* H-terminated Si(001)-(2×1) except at the reaction site, reaction SiH3CH3(g) → SiH3* + CH3* (dissociative adsorption; SiH3 goes to the Ge atom and CH3 to the Si atom) at the two atoms of one dimer (bare Si and bare Ge), cell cross-section 2.36 nm² parallel to the surface: transition-state theory on rev-vdW-DF2//r2SCAN+rVV10 (remark: r2SCAN+rVV10 missed its lab check on barriers) log10 of the rate of crossing the barrier in s⁻¹ (from the gas at 1 Torr, per free site, 400 °C) -5.5, log10 of the rate of crossing the barrier in s⁻¹ (from the gas at 1 Torr, per free site, 600 °C) -3.8, log10 of the rate of crossing the barrier in s⁻¹ (from the gas at 1 Torr, per free site, 800 °C) -2.8, log10 of the rate of crossing the barrier in s⁻¹ (from the gas at 1 Torr, per free site, 1000 °C) -2.0, log10 of the rate constant of crossing the barrier in s⁻¹ (from the adsorbed state, 400 °C) 1.8, log10 of the rate constant of crossing the barrier in s⁻¹ (from the adsorbed state, 600 °C) 4.1
* α-cristobalite SiO2(101) with 4.9 F per nm², ligand transfer F* + GeCl4 → Cl* + GeFCl3, which hands Cl to a top Si atom (originally bonded to 3 O and 1 F), 1.63 nm² cell: transition-state theory on ωB97M-V//r2SCAN+rVV10 with a CCSD(T) cluster correction (remark: r2SCAN+rVV10 missed its lab check on barriers) log10 of the rate of crossing the barrier in s⁻¹ (from the gas at 1 Torr, per free site, 150 °C) -23.5, log10 of the rate of crossing the barrier in s⁻¹ (from the gas at 1 Torr, per free site, 250 °C) -18.8, log10 of the rate of crossing the barrier in s⁻¹ (from the gas at 1 Torr, per free site, 350 °C) -15.7, log10 of the rate constant of crossing the barrier in s⁻¹ (from the adsorbed state, 150 °C) -16.3, log10 of the rate constant of crossing the barrier in s⁻¹ (from the adsorbed state, 250 °C) -11.0, log10 of the rate constant of crossing the barrier in s⁻¹ (from the adsorbed state, 350 °C) -7.3
* Si₃N₄(0001) (β phase) covered by NH₂ at 6.0 per nm² and NH at 6.0 per nm², etch step (*N)2(*NH)Si(NH2) + HF(g) → (*N)2SiF(NH2)···*NH2 (HF adding across the Si-N back bond (to *NH), with a neighbouring group of the surface as the proton's relay), simulation cell with a 1.50 nm² cross-section parallel to the surface: transition-state theory on ωB97M-V//r2SCAN+rVV10 (remark: r2SCAN+rVV10 missed its lab check on barriers) log10 of the rate of crossing the barrier in s⁻¹ (from the gas at 1 Torr, per free site, 250 °C) -4.6, log10 of the rate of crossing the barrier in s⁻¹ (from the gas at 1 Torr, per free site, 600 °C) -1.9, log10 of the rate constant of crossing the barrier in s⁻¹ (from the adsorbed state, 25 °C) -10.4, log10 of the rate constant of crossing the barrier in s⁻¹ (from the adsorbed state, 250 °C) -0.6, log10 of the rate constant of crossing the barrier in s⁻¹ (from the adsorbed state, 600 °C) 4.6
* silicon (100) surface in the 2×1 reconstruction with one fluorine atom at each end of every dimer, etch step (*Si)2(*SiF)SiF + HF(g) → (*Si)2SiF2 + *SiHF (HF breaking the Si-Si dimer bond; biaxially strained by -2%), computational cell spanning 1.14 nm² in the surface plane: transition-state theory on r2SCAN+rVV10 (remark: this method missed its lab check on barriers) log10 of the rate of crossing the barrier in s⁻¹ (from the gas at 1 Torr, per free site, 25 °C) -15.9, log10 of the rate of crossing the barrier in s⁻¹ (from the gas at 1 Torr, per free site, 250 °C) -7.9, log10 of the rate of crossing the barrier in s⁻¹ (from the gas at 1 Torr, per free site, 600 °C) -3.5, log10 of the rate constant of crossing the barrier in s⁻¹ (from the adsorbed state, 25 °C) -12.8, log10 of the rate constant of crossing the barrier in s⁻¹ (from the adsorbed state, 250 °C) -2.0, log10 of the rate constant of crossing the barrier in s⁻¹ (from the adsorbed state, 600 °C) 3.7
* m-HfO₂(1̄11) fluorinated to 18.3 F per nm², ligand transfer F* + Ga(CH3)3 → CH3* + GaF(CH3)2, which hands CH3 to a top Hf atom (originally bonded to 5 F and 3 O), simulation cell with a 1.31 nm² cross-section parallel to the surface: transition-state theory on RPBE//r2SCAN+rVV10 (remark: r2SCAN+rVV10 missed its lab check on barriers; a lower path may exist; the products lie above the transition state; the starting site has a lower form; the surface is metastable, as it has a lower form) log10 of the rate of crossing the barrier in s⁻¹ (from the gas at 1 Torr, per free site, 150 °C) -15.6, log10 of the rate of crossing the barrier in s⁻¹ (from the gas at 1 Torr, per free site, 250 °C) -12.7, log10 of the rate of crossing the barrier in s⁻¹ (from the gas at 1 Torr, per free site, 350 °C) -10.8
* 4H-SiC(0001̄) with bilayer-height steps and H termination away from the reaction site, reaction H2(g) + Cl* → H* + HCl(g) (exchange with a surface group; the two bonds swap partners) at a surface Si atom at a step's edge, H on an adjacent Si, 2.62 nm² surface cell: transition-state theory on ωB97M-V//r2SCAN+rVV10 with a CCSD(T) cluster correction (remark: not checked against measurements) log10 of the rate of crossing the barrier in s⁻¹ (from the gas at 1 Torr, per free site, 1100 °C) -5.3, log10 of the rate of crossing the barrier in s⁻¹ (from the gas at 1 Torr, per free site, 1350 °C) -3.7, log10 of the rate of crossing the barrier in s⁻¹ (from the gas at 1 Torr, per free site, 1600 °C) -2.4
* H-terminated Ge(001)-(2×1) except at the reaction site, reaction Si3H8(g) → SiH(SiH3)2* + H* (dissociative adsorption) at the two atoms of one dimer (bare Ge and bare Ge), cell cross-section 2.56 nm² parallel to the surface: transition-state theory on HSE06-D3(BJ)//r2SCAN+rVV10 with a ωB97M-V cluster correction (remark: r2SCAN+rVV10 missed its lab check on barriers) log10 of the rate of crossing the barrier in s⁻¹ (from the gas at 1 Torr, per free site, 300 °C) 0.0, log10 of the rate of crossing the barrier in s⁻¹ (from the gas at 1 Torr, per free site, 400 °C) 0.1, log10 of the rate of crossing the barrier in s⁻¹ (from the gas at 1 Torr, per free site, 500 °C) 0.2, log10 of the rate constant of crossing the barrier in s⁻¹ (from the adsorbed state, 300 °C) 5.8, log10 of the rate constant of crossing the barrier in s⁻¹ (from the adsorbed state, 400 °C) 6.8, log10 of the rate constant of crossing the barrier in s⁻¹ (from the adsorbed state, 500 °C) 7.6
* H-covered AlN(0001) surface, reaction SiH4(g) + H* → SiH3* + H2(g) (exchange with a surface group; the molecule's H atom bonds to the surface group's H atom, and the rest of the molecule stays on the surface) at a surface Al atom, 0.75 ML H coverage, 1.00 nm² surface cell: transition-state theory on ωB97M-V//r2SCAN+rVV10 (remark: not checked against measurements) log10 of the rate of crossing the barrier in s⁻¹ (from the gas at 1 Torr, per free site, 1100 °C) 1.1, log10 of the rate of crossing the barrier in s⁻¹ (from the gas at 1 Torr, per free site, 1350 °C) 1.5, log10 of the rate of crossing the barrier in s⁻¹ (from the gas at 1 Torr, per free site, 1600 °C) 1.9, log10 of the rate constant of crossing the barrier in s⁻¹ (from the adsorbed state, 1100 °C) 6.7, log10 of the rate constant of crossing the barrier in s⁻¹ (from the adsorbed state, 1350 °C) 7.5, log10 of the rate constant of crossing the barrier in s⁻¹ (from the adsorbed state, 1600 °C) 8.1